SrMnTc₂O₆ [No. 26]; r2SCAN+U; largest atom-resolved magnetic moment: 4.26 μ_B; saturation magnetisation μ_0M_s: 0.00 T